gaseous AsCl2, name: arsenic dichloride / ωB97M-V//ωB97X-D3(BJ) / As 4p contribution to the hole orbital after ionisation without geometry relaxation 73 % / Cl 3p contribution to the hole orbital after ionisation without geometry relaxation 24 % / RMS radius of the vertically ionized orbital 1.7 Å